Computed values

According to an estimate of Ce³⁺'s light (r2SCAN+U ΔSCF and a learned potential's force constants, scaled to measurement), Na<sub>3</sub>GdI<sub>3</sub>Br<sub>3</sub> (space group #8) has an estimated Ce³⁺ 5d–4f photoluminescence (PL) energy of 3.15 eV. According to an estimate of Ce³⁺'s light (r2SCAN+U ΔSCF and a learned potential's force constants, scaled to measurement), Ba<sub>2</sub>PbB<sub>6</sub>O<sub>12</sub> (space group #148) has an estimated Ce³⁺ 5d–4f photoluminescence (PL) energy of 3.55 eV. According to an estimate of Ce³⁺'s light (r2SCAN+U ΔSCF and a learned potential's force constants, scaled to measurement), Li<sub>3</sub>GdI<sub>3</sub>Br<sub>3</sub> (space group #146) has an estimated Ce³⁺ 5d–4f photoluminescence (PL) energy of 3.19 eV. According to an estimate of Ce³⁺'s light (r2SCAN+U ΔSCF and a learned potential's force constants, scaled to measurement), calcium thioaluminate (CaAl<sub>2</sub>S<sub>4</sub>) (space group #70) has an estimated Ce³⁺ 5d–4f photoluminescence (PL) energy of 2.91 eV.